Calculated properties

With rVV10, we obtain for Np2S5 (P42/nmc) (remark: doubtful: the k-mesh, or the interpolation on it, may be too coarse) a highest spin moment of any atom of 2.957 μ_B.